Calculated properties

Mg₃VS₄ in I4/mmm; r2SCAN+rVV10; bulk modulus B: 86 GPa
Cd4ZnTe5 in R3m; r2SCAN+rVV10; bulk modulus B: 44 GPa
HfTaWB2 in P4/mbm; PBEsol; bulk modulus B: 266 GPa
BaNi7Al4Ti2O18 in P-1; r2SCAN+U; bulk modulus B: 167 GPa
Co₃Zn in Pm3̄m; r²SCAN; bulk modulus B: 170 GPa
Nb2O3F3 in R-3m; r²SCAN; bulk modulus B: 156 GPa
GeVF8 in Pmna; r2SCAN+U+rVV10; bulk modulus B: 32 GPa
IrSiP in Pmn2₁; r²SCAN; bulk modulus B: 202 GPa
VTc in Pm3̄m; PBEsol; bulk modulus B: 279 GPa
CuNb₂BSe₂ in P3m1; r²SCAN; bulk modulus B: 138 GPa
TaNb₃N₄ in P6̄m2; r²SCAN; bulk modulus B: 339 GPa
Nb₃MoC₄ in Cmmm; r²SCAN; bulk modulus B: 320 GPa